We ran r2SCAN molecular dynamics on the recoil ejection of CuCl from the surface of initially adsorbate-free Cu(100) slab with Cl added at an areal density of 7.9 nm⁻² (CuCl kicked as a unit along the outward surface normal, shared ligands included, bound by 8 Cu-Cu, 1 Cu-Cl and 3 Cl-Cu bonds, Cu 1.66 Å below the topmost atom, 1.01 nm² supercell, T = 0 K, one 6.533 eV recoil trajectory) and found that its net spin moment inside the atomic spheres of the CuCl at 15.45 fs is 0.00 μB, its net spin moment inside the atomic spheres of the CuCl at 31.66 fs is 0.00 μB, its net spin moment inside the atomic spheres of the CuCl at 48.14 fs is 0.00 μB, its net spin moment inside the atomic spheres of the CuCl at 68.43 fs is 0.00 μB, its net spin moment inside the atomic spheres of the CuCl at 85.9 fs is 0.00 μB and its net spin moment inside the atomic spheres of the CuCl at 107.22 fs is 0.00 μB.